Calculated properties

Calculations on Cl₂SiY₂ [R3̄m, No. 166] (temperature: 600, bands: hse06, carriers: electrons, doping: 20) with perturbation theory (r2SCAN) yield a high-frequency dielectric constant ε_∞ used in the AMSET calculation of 13.9. With r2SCAN+rVV10, we obtain for Br₂Lu [P3̄m1, No. 164] a minimum plasma energy over polarizations of 1.04 eV, a solar absorption efficiency of a flat surface of 52 %, a LSPR quality factor −ε′/ε″ (λ = 633 nm) of 0.00, a reflectivity at 633 nm of 56 % and a T_vis (10 nm film) of 95 %. Calculations on AsMgO₆Sb [P312, No. 149] with PBE yield a ΔH_f of -1.59 eV/atom. Calculations on Ni₂ScZn [Fm3̄m, No. 225] with r2SCAN, for the best-conducting or the mean polarisation yield an E_pl of the lowest plasmon mode (best-conducting or average polarization) of 6.41 eV. Calculations on spinel-type zinc potassium cyanide with HSE06 yield a calculated electronic band gap of 7.80 eV. With r2SCAN, we obtain for As₄Ba₂Mn₂Th [R3̄m, No. 166] a net magnetic moment μ of 0.00 Bohr magnetons per atom. With r2SCAN, averaged at 300 K, we obtain for AsKMn₂S [I4mm, No. 107] a ⟨m_h*⟩ of 0.48 mₑ. Calculations on NaP₂S₆Sb [P2₁, No. 4] with r2SCAN+rVV10 yield a calculated smallest direct band-gap energy E_g,dir of 2.43 eV. Calculations on tetragonal perovskite strontium tin oxide with DD-r2SCANH with spin-orbit coupling yield a minimum direct energy gap less the fundamental gap with the dielectric-dependent hybrid DD-r²SCANH of 0.02 eV. With r2SCAN+rVV10, we obtain for antiperovskite AlCe₃N a maximum magnetic moment on an individual atom of 0.72 μ_B, a J_s of 0.25 T, a Fermi-level spin polarization magnitude of 52 % and a ferromagnetic stabilization energy relative to the lowest competing magnetic order of 5 meV per magnetic atom. With r2SCAN, we obtain for Ni₂SbZr [P6₃/mmc, No. 194] a net magnetic moment μ of 0.00 Bohr magnetons per atom. Calculations on rock-salt SnSe [Fm-3m] with HSE06+D3 yield a ΔH_f of -0.46 eV/atom. In the lab, SnSe (Pnma) shows a formation enthalpy of -21.7 kcal/mol (298 K, hot-zone calorimetry). With PBE, we obtain for Ba2ZnAlGe2 [P-6m2] an atomic volume of 28.4 Å³/atom. Calculations on ordered LiGa₀.₅Al₀.₅Si [P4̄m2, No. 115] with HSE06 yield a net magnetic moment μ of 0.00 Bohr magnetons per atom. Calculations on LiTe₃Zr₂ [R3m, No. 160] with HSE06 yield a mass density of 6.55 g cm⁻³. With r2SCAN, we obtain for HfK₄O₄ [C2/c, No. 15] a mass density of 3.76 g cm⁻³, an energy above the lowest-energy combination of other phases of 24 meV/atom and an E_coh per atom of 4.60 eV/atom.